Q: What does r²SCAN give for orthorhombic Ta2Mn3Al intermetallic (Cmmm) (remark: doubtful: the run may have ended in a false, metastable or unconverged electronic or spin state)?
A: The volume per atom is 14.5 Å3/atom.

Task: estimate the r²SCAN result for IrRhGe4 (P4/mmm).
Answer: volume per atom 17.1 Å3/atom

Q: What does r²SCAN+rVV10 give for trigonal ordered GeS1.5Te0.5 (P3m1)?
A: The volume per atom is 21.7 Å3/atom.

Q: What does r²SCAN+D4 give for monoclinic Al2SeSCl2 (Pm) (uniaxial strain ε = +2.4% along [010])?
A: The volume per atom is 24.9 Å3/atom.

Q: What does vdW-DF3-opt2 give for Y5NiTe4 (I4/m)?
A: The volume per atom is 27.5 Å3/atom.

Task: estimate the PET-MAD-S 1.6 (machine-learned potential) result for tetragonal InBAsSb (P4/mmm).
Answer: volume per atom 20.8 Å3/atom

Task: estimate the PBEsol result for monoclinic CaMg5InGa intermetallic (C2/c) (remark: doubtful: the k-mesh, or the interpolation on it, may be too coarse).
Answer: volume per atom 23.3 Å3/atom

Task: estimate the PBEsol result for tetragonal NiCo6Ag intermetallic (P4/mmm).
Answer: volume per atom 11.2 Å3/atom

Q: What does SevenNet-l3i5 (machine-learned potential) give for monoclinic InGa3N3Sb (Cm)?
A: The volume per atom is 19.1 Å3/atom.

Q: What does BLYP give for trigonal CaRhO6Br (P312)?
A: The volume per atom is 13.4 Å3/atom.

Q: What does PET-OMat-S (machine-learned potential) give for TaVIr10 (Imm2) (+1.2% biaxial strain in the (001) plane)?
A: The volume per atom is 14.9 Å3/atom.

Task: estimate the LDA result for tetragonal ordered Hg0.2Cd0.8Se (I-4).
Answer: volume per atom 27.9 Å3/atom

Task: estimate the r²SCAN result for trigonal NiAg4Al5 intermetallic (P3m1).
Answer: volume per atom 15.6 Å3/atom

Q: What does BLYP give for orthorhombic tantalum germanide (TaGe) (Cmmm)?
A: The volume per atom is 20.7 Å3/atom.

Q: What does HSE06 give for orthorhombic scandium palladium telluride (Sc7Pd2Te2) (Imm2)?
A: The volume per atom is 22.5 Å3/atom.

Q: What does PBEsol give for monoclinic yttrium manganese gallium boride (Y2Mn2Ga2B) (C2/m)?
A: The volume per atom is 16.2 Å3/atom.